DFT results

Calculations on HfPtNiZn [Imm2] with DFT-LDA yield a DOS within ~0.4 eV of EF of 0.597 states/eV per atom.
Calculations on Zr3Ti5N4 [Imm2] with DFT-LDA yield a DOS within ~0.4 eV of EF of 0.564 states/eV per atom.